Computed values

crystal	system	method	shortest bond from adsorbate C to surface Rh [Å]
C2H4 on clean Rh(111)	not dissociated, surface concentration 1.01E14 cm-2	RPBE	2.18